Compound, Space group, System, Theory, Remark, Result
fluorite CaF2, -, "Al–vacancy complex (AlCa–VCa), most stable configuration on the diffusion path", r²SCAN, a rival form or path lies close; not checked against measurements, "relaxation volume (charge -1, Fermi level at the valence band top) 8.5 Å³; relaxation volume (charge -1, Fermi level at the conduction band bottom) -2.3 Å³"
Ta4N5, I4/m, "H interstitial (H_i), most favorable position, H 1-fold coordinated by N", r²SCAN, "rough, from a coarse k-mesh", relaxation volume 3.0 Å³
alpha-quartz GeO2, P3_121, "N–N complex (NO–NO), minimum-energy configuration at every charge state", DD-r2SCAN, not checked against measurements, "relaxation volume (charge +1, Fermi level at the valence band top) -23.8 Å³; relaxation volume (charge +1, Fermi level at the conduction band bottom) -16.2 Å³"
ZrSiO4, I4_1/amd, "Al–N complex (AlSi–NO), minimum-energy configuration at every charge state", r²SCAN, not checked against measurements, "relaxation volume (charge +3, Fermi level at the valence band top) 7.9 Å³; relaxation volume (charge +3, Fermi level at the conduction band bottom) 21.1 Å³"
2H-AlN, -, "Ti–Zn complex (TiAl–ZnAl), minimum-energy configuration at every charge state", HSE, not checked against measurements, "relaxation volume (charge +1, Fermi level at the valence band top) 6.7 Å³; relaxation volume (charge +1, Fermi level at the conduction band bottom) 13.7 Å³; slope of the formation energy with tensile biaxial strain in the (001) plane (charge +1, Fermi level at the valence band top) -114 meV/%; slope of the formation energy with tensile strain under uniaxial stress along [100] (charge +1, Fermi level at the valence band top, minimum over orientations) -43 meV/%; slope of the formation energy with tensile strain under uniaxial stress along [100] (charge +1, Fermi level at the valence band top, maximum over orientations) -39 meV/%"
zinc-blende InP, F-43m, "C on P's site next to Se on P's site, in its lowest form at each charge", DD-r2SCAN, -, "relaxation volume (charge 0) -14.6 Å³; slope of the formation energy with tensile biaxial strain in the (001) plane (charge 0, minimum over orientations) 54 meV/%; slope of the formation energy with tensile biaxial strain in the (001) plane (charge 0, maximum over orientations) 62 meV/%; slope of the formation energy with tensile strain under uniaxial stress along [110] (charge 0, minimum over orientations) 21 meV/%; slope of the formation energy with tensile strain under uniaxial stress along [110] (charge 0, maximum over orientations) 32 meV/%"
low quartz (SiO2), -, "As–C complex (AsSi–CO), minimum-energy configuration at every charge state", DD-r2SCAN, not checked against measurements, relaxation volume (charge 0) 27.9 Å³
monoclinic Ga2O3, -, "Hf–Li complex (HfGa–LiGa), minimum-energy configuration at every charge state", r²SCAN, not checked against measurements, "relaxation volume (charge -1, Fermi level at the valence band top) 10.1 Å³; relaxation volume (charge -1, Fermi level at the conduction band bottom) 2.9 Å³; slope of the formation energy with tensile biaxial strain in the (001) plane (charge -1, Fermi level at the valence band top) -140 meV/%; slope of the formation energy with tensile strain under uniaxial stress along [100] (charge -1, Fermi level at the valence band top) -39 meV/%"
zinc-blende GaAs, F-43m, "Be on Ga's site next to interstitial H, in its lowest form at each charge", DD-r2SCAN, -, "relaxation volume (charge 0) -0.8 Å³; slope of the formation energy with tensile biaxial strain in the (001) plane (charge 0) 4 meV/%; slope of the formation energy with tensile strain under uniaxial stress along [110] (charge 0, minimum over orientations) -11 meV/%; slope of the formation energy with tensile strain under uniaxial stress along [110] (charge 0, maximum over orientations) 15 meV/%"
BN, F-43m, "Mg on B's site, in its lowest form at each charge", DD-r2SCAN, not checked against measurements, "relaxation volume (charge +1, Fermi level at the valence band top) 9.9 Å³; relaxation volume (charge +1, Fermi level at the conduction band bottom) 10.5 Å³; slope of the formation energy with tensile biaxial strain in the (001) plane (charge +1, Fermi level at the valence band top, minimum over orientations) -430 meV/%; slope of the formation energy with tensile biaxial strain in the (001) plane (charge +1, Fermi level at the valence band top, maximum over orientations) -385 meV/%; slope of the formation energy with tensile strain under uniaxial stress along [110] (charge +1, Fermi level at the valence band top, minimum over orientations) -237 meV/%; slope of the formation energy with tensile strain under uniaxial stress along [110] (charge +1, Fermi level at the valence band top, maximum over orientations) -195 meV/%"
monoclinic HfO2, P21/c, "Sc on Hf's site next to Y on Hf's site, in its lowest form at each charge", HSE, not checked against measurements, relaxation volume (charge 0) 7.6 Å³; slope of the formation energy with tensile biaxial strain in the (001) plane (charge 0) -133 meV/%; slope of the formation energy with tensile strain under uniaxial stress along [100] (charge 0) -75 meV/%
diamond-cubic Ge, Fd-3m, "substitutional Se impurity (SeGe), minimum-energy configuration at every charge state", HSE, -, relaxation volume (charge 0) 14.7 Å³; slope of the formation energy with tensile biaxial strain in the (001) plane (charge 0) -87 meV/%; slope of the formation energy with tensile strain under uniaxial stress along [110] (charge 0) -42 meV/%
zinc-blende ZnTe, -, "Co on the Zn site (CoZn), minimum-energy configuration at every charge state", r²SCAN, not checked against measurements, "relaxation volume (charge -1, Fermi level at the valence band top) -7.6 Å³; relaxation volume (charge -1, Fermi level at the conduction band bottom) -23.8 Å³; slope of the formation energy with tensile biaxial strain in the (001) plane (charge -1, Fermi level at the valence band top) 22 meV/%; slope of the formation energy with tensile strain under uniaxial stress along [110] (charge -1, Fermi level at the valence band top, minimum over orientations) 5 meV/%; slope of the formation energy with tensile strain under uniaxial stress along [110] (charge -1, Fermi level at the valence band top, maximum over orientations) 17 meV/%"
cubic Y2O3, Ia-3, "Ge–Hf complex (GeY–HfY), minimum-energy configuration at every charge state", HSE, not checked against measurements, "relaxation volume (charge -1, Fermi level at the valence band top) 0.9 Å³; relaxation volume (charge -1, Fermi level at the conduction band bottom) -3.7 Å³"
c-In2O3, -, "Mg–Sn complex (MgIn–SnIn), minimum-energy configuration at every charge state", HSE, not checked against measurements, "relaxation volume (charge 0) -6.5 Å³; slope of the formation energy with tensile biaxial strain in the (001) plane (charge 0, minimum over orientations) 71 meV/%; slope of the formation energy with tensile biaxial strain in the (001) plane (charge 0, maximum over orientations) 72 meV/%; slope of the formation energy with tensile strain under uniaxial stress along [110] (charge 0, minimum over orientations) 10 meV/%; slope of the formation energy with tensile strain under uniaxial stress along [110] (charge 0, maximum over orientations) 39 meV/%"
sapphire (Al2O3), -, "Hf–Mg complex (HfAl–MgAl), minimum-energy configuration at every charge state", DD-r2SCAN, not checked against measurements, "relaxation volume (charge -1, Fermi level at the valence band top) 16.1 Å³; relaxation volume (charge -1, Fermi level at the conduction band bottom) 8.0 Å³"
NbB2, P6/mmm, "F interstitial (F_i), most favorable position, F 1-fold coordinated by B", r²SCAN, "the real crystal is probably full of vacancies, unlike this ideal one; rough, from a coarse k-mesh", relaxation volume 12.8 Å³
sinoite (Si2N2O), -, "Al–P complex (AlSi–PSi), minimum-energy configuration at every charge state", HSEsol, the pair may not be bound; not checked against measurements, "relaxation volume (charge -2, Fermi level at the valence band top) 16.3 Å³; relaxation volume (charge -2, Fermi level at the conduction band bottom) -2.6 Å³; slope of the formation energy with tensile biaxial strain in the (001) plane (charge -2, Fermi level at the valence band top) -286 meV/%; slope of the formation energy with tensile strain under uniaxial stress along [100] (charge -2, Fermi level at the valence band top) -89 meV/%"
monoclinic ZrO2, P21/c, "N on O's site next to Sr on Zr's site, in its lowest form at each charge", HSE, not checked against measurements, "relaxation volume (charge +3, Fermi level at the valence band top) 14.2 Å³; relaxation volume (charge +3, Fermi level at the conduction band bottom) 12.5 Å³; slope of the formation energy with tensile biaxial strain in the (001) plane (charge +3, Fermi level at the valence band top) -196 meV/%; slope of the formation energy with tensile strain under uniaxial stress along [100] (charge +3, Fermi level at the valence band top) -41 meV/%"
zinc-blende ZnS, F-43m, "Ag on Zn's site next to Al on Zn's site, in its lowest form at each charge", HSE, not checked against measurements, "relaxation volume (charge +1, Fermi level at the valence band top) 8.3 Å³; relaxation volume (charge +1, Fermi level at the conduction band bottom) 18.4 Å³; slope of the formation energy with tensile biaxial strain in the (001) plane (charge +1, Fermi level at the valence band top, minimum over orientations) -77 meV/%; slope of the formation energy with tensile biaxial strain in the (001) plane (charge +1, Fermi level at the valence band top, maximum over orientations) -9 meV/%; slope of the formation energy with tensile strain under uniaxial stress along [110] (charge +1, Fermi level at the valence band top, minimum over orientations) -45 meV/%; slope of the formation energy with tensile strain under uniaxial stress along [110] (charge +1, Fermi level at the valence band top, maximum over orientations) 7 meV/%"
HfSiO4, I4_1/amd, "Cl–vacancy complex (ClO–VO), most stable configuration on the diffusion path", GGA-PBEsol, not checked against measurements, "relaxation volume (charge +1, Fermi level at the valence band top) 5.0 Å³; relaxation volume (charge +1, Fermi level at the conduction band bottom) 8.6 Å³"
wurtzite ZnO, P63mc, "Tc on Zn's site, in its lowest form at each charge", HSEsol, not checked against measurements, "relaxation volume (charge +1, Fermi level at the valence band top) 9.8 Å³; relaxation volume (charge +1, Fermi level at the conduction band bottom) 12.1 Å³; slope of the formation energy with tensile biaxial strain in the (001) plane (charge +1, Fermi level at the valence band top) -208 meV/%; slope of the formation energy with tensile strain under uniaxial stress along [100] (charge +1, Fermi level at the valence band top, minimum over orientations) -84 meV/%; slope of the formation energy with tensile strain under uniaxial stress along [100] (charge +1, Fermi level at the valence band top, maximum over orientations) -44 meV/%"
Cu2O, Pn-3m, "Na on Cu's site, in its lowest form at each charge", r²SCAN, not checked against measurements, "relaxation volume (charge 0) 7.6 Å³; slope of the formation energy with tensile biaxial strain in the (001) plane (charge 0) -15 meV/%; slope of the formation energy with tensile strain under uniaxial stress along [110] (charge 0, minimum over orientations) -11 meV/%; slope of the formation energy with tensile strain under uniaxial stress along [110] (charge 0, maximum over orientations) 4 meV/%"
ordered Hf0.5Zr0.5O2, Pc, "Ga–Ti complex (GaHf–TiHf), chemically ordered alloy, most stable configuration at every charge state", DD-r2SCAN, the pair may not be bound; not checked against measurements, "relaxation volume (charge -2, Fermi level at the valence band top) 0.1 Å³; relaxation volume (charge -2, Fermi level at the conduction band bottom) -4.2 Å³"
WSi2, I4/mmm, "H trapped at a vacancy of W, H coordinated by 1 Si", r²SCAN, "rough, from a coarse k-mesh", relaxation volume 0.3 Å³
NbC, Fm-3m, "O interstitial (O_i), another low-energy configuration, substitutional O on the C sublattice with the ejected C left off-lattice, O with 6 Nb and 1 C neighbors and 0.36 Å from the closest C site of the perfect crystal", r²SCAN, "rough, from a coarse k-mesh", relaxation volume 10.4 Å³
wurtzite GaN, P63mc, "Fe on Ga's site next to P on N's site, in its lowest form at each charge", HSE, not checked against measurements, "relaxation volume (charge -1, Fermi level at the valence band top) 15.9 Å³; relaxation volume (charge -1, Fermi level at the conduction band bottom) 9.8 Å³; slope of the formation energy with tensile biaxial strain in the (001) plane (charge -1, Fermi level at the valence band top) -299 meV/%; slope of the formation energy with tensile strain under uniaxial stress along [100] (charge -1, Fermi level at the valence band top, minimum over orientations) -109 meV/%; slope of the formation energy with tensile strain under uniaxial stress along [100] (charge -1, Fermi level at the valence band top, maximum over orientations) -98 meV/%"
CuAu-type In0.5Ga0.5As, -, "Pd on the Ga site (PdGa), chemically ordered alloy, most stable configuration at every charge state", r²SCAN, the spin is unsure; not checked against measurements, "relaxation volume (charge +1, Fermi level at the valence band top) -1.4 Å³; relaxation volume (charge +1, Fermi level at the conduction band bottom) 14.0 Å³; slope of the formation energy with tensile biaxial strain in the (001) plane (charge +1, Fermi level at the valence band top) -86 meV/%; slope of the formation energy with tensile strain under uniaxial stress along [100] of the tetragonal cell (charge +1, Fermi level at the valence band top, minimum over orientations) -109 meV/%; slope of the formation energy with tensile strain under uniaxial stress along [100] of the tetragonal cell (charge +1, Fermi level at the valence band top, maximum over orientations) 24 meV/%"
rhombohedral LaAlO3, R-3c, "interstitial Zn, in the lowest form on its migration path", HSE, "rough, as the host's stress is far from linear; not checked against measurements", "relaxation volume (charge +2, Fermi level at the valence band top) 17.8 Å³; relaxation volume (charge +2, Fermi level at the conduction band bottom) 14.9 Å³"
zinc-blende GaP, -, "Si–vacancy complex (SiGa–VGa), minimum-energy configuration at every charge state", r²SCAN, the spin is unsure; not checked against measurements, "relaxation volume (charge 0) -13.3 Å³; slope of the formation energy with tensile biaxial strain in the (001) plane (charge 0, minimum over orientations) 50 meV/%; slope of the formation energy with tensile biaxial strain in the (001) plane (charge 0, maximum over orientations) 101 meV/%; slope of the formation energy with tensile strain under uniaxial stress along [110] (charge 0, minimum over orientations) -8 meV/%; slope of the formation energy with tensile strain under uniaxial stress along [110] (charge 0, maximum over orientations) 66 meV/%"
Si-I, -, "Au–Sn complex (AuSi–SnSi), minimum-energy configuration at every charge state", r²SCAN, the spin is unsure, "relaxation volume (charge 0) 13.9 Å³; slope of the formation energy with tensile biaxial strain in the (001) plane (charge 0, minimum over orientations) -166 meV/%; slope of the formation energy with tensile biaxial strain in the (001) plane (charge 0, maximum over orientations) -77 meV/%; slope of the formation energy with tensile strain under uniaxial stress along [110] (charge 0, minimum over orientations) -148 meV/%; slope of the formation energy with tensile strain under uniaxial stress along [110] (charge 0, maximum over orientations) -3 meV/%"
4H-SiC, -, "Be–Be complex (BeSi–BeSi), minimum-energy configuration at every charge state", HSE, not checked against measurements, "relaxation volume (charge -1, Fermi level at the valence band top) -0.2 Å³; relaxation volume (charge -1, Fermi level at the conduction band bottom) -0.6 Å³; slope of the formation energy with tensile biaxial strain in the (001) plane (charge -1, Fermi level at the valence band top) 76 meV/%; slope of the formation energy with tensile strain under uniaxial stress along [100] (charge -1, Fermi level at the valence band top, minimum over orientations) 14 meV/%; slope of the formation energy with tensile strain under uniaxial stress along [100] (charge -1, Fermi level at the valence band top, maximum over orientations) 55 meV/%"